Computed values

| Crystal | Symmetry | Method | Atomic volume [Å³ per atom] |
|---|---|---|---|
| GaAl2VO6 | #146 | r2SCAN+U | 9.2 |
| Cs4AuICl2 | #139 | r2SCAN+rVV10 | 46.8 |
| ordered YNi2Sn0.5Ge1.5 | #115 | DFT-r2SCAN | 16.5 |
| ordered CdGeAs1.5P0.5 | #5 | r2SCAN+rVV10 | 24.2 |